Calculated properties

Ag₂₄Mg₇InF₄₈ (space group P1̄) by HSE -> calculated energy band gap 0.00 eV
Ta₂VC₃ (space group P3̄m1) by r²SCAN -> weighted surface energy γ̄ (Wulff shape) 1.539 J/m², area fraction of the dominant facet family in the Wulff shape 100 %, flatness of the minimum-surface-energy crystal shape 1.01, particle elongation (Gibbs–Wulff construction) 1, degree of sphericity of the equilibrium crystal habit 0.81, energy of formation for a particle 5 nanometres in size -0.463 eV atom⁻¹